Calculated properties

With r2SCAN meta-GGA, we obtain for Cu₂Sn₂Si₃P₆ in I4̄2m, #121 a density of 3.92 g/cm3, an energy relative to competing phases of 97 meV/atom and a cohesive energy (E_coh) of 3.86 eV per atom.